| formula | symmetry | functional | result |
|---|---|---|---|
| monoclinic Sn$_4$AsSeS$_2$ | P2/m | r2SCAN+rVV10 | states at the Fermi level per eV per atom of its element (Sn 5s) 0.15; states at the Fermi level per eV per atom of its element (Sn 5p) 0.16; states at the Fermi level per eV per atom of its element (As 4s) 0.023; states at the Fermi level per eV per atom of its element (As 4p) 0.41; states at the Fermi level per eV per atom of its element (Se 4p) 0.16; states at the Fermi level per eV per atom of its element (S 3p) 0.25 |
| C10H7Br3N2O | P-1 | r2SCAN+rVV10 | mean Bader basin volume (C) 9.3 Å³; mean Bader basin volume (H) 5.8 Å³; mean Bader basin volume (O) 16.0 Å³; mean Bader basin volume (N) 12.6 Å³; mean Bader basin volume (Br) 35.2 Å³ |
| orthorhombic C$_7$H$_6$N$_2$O$_2$S | Pna2$_1$ | r2SCAN + spin-orbit coupling | valence spin splitting 0.00 meV; conduction spin splitting 0.00 meV |
| Y2NbIr4Ga3 | P-4m2 | r2SCAN | states at the Fermi level 0.62 per eV per atom |
| orthorhombic BaAuSF | Cmme | r2SCAN | elastic constant (C11) 77.1 GPa; elastic constant (C12) 34.1 GPa; elastic constant (C13) 56.0 GPa; elastic constant (C22) 75.1 GPa; elastic constant (C23) 34.0 GPa; elastic constant (C33) 78.9 GPa |
| orthorhombic YCoS$_3$ | Pnma | r2SCAN shifted to the HSE06 gap | refractive index at 589 nm (along a) 3.69; refractive index at 589 nm (along b) 3.84; refractive index at 589 nm (along c) 3.66 |
| triclinic Y$_2$W$_2$O$_7$(TeO$_3$)$_2$ | P-1 | r2SCAN shifted to the HSE06 gap | refractive index at long wavelengths 2.12; electronic permittivity 4.49; refractive index at 589 nm 2.18; birefringence at long wavelengths 0.079; birefringence at 589 nm 0.089; Abbe number 28 |
| monoclinic K$_3$LiAuO$_4$ | C2/c | r2SCAN | states at Fermi level with spin-orbit coupling 0.67 per eV per atom |